Simulation summary

formula  symmetry  system  method  remark  largest lasting moment of a d shell in the paramagnet [μB]  largest instantaneous moment of a d shell [μB]
Ba₂LaRuO₆  R3̄, no. 148  uniaxially strained by +2% along [0001]  PBEsol+DMFT  not the ground state  2.384  2.699